DD-PBE0 gives ilmenite-type VCuO₃ [R3̄] a calculated width of the largest electronic gap close to EF of 0.971 eV and a calculated energy gap between occupied and unoccupied states of 0.971 eV.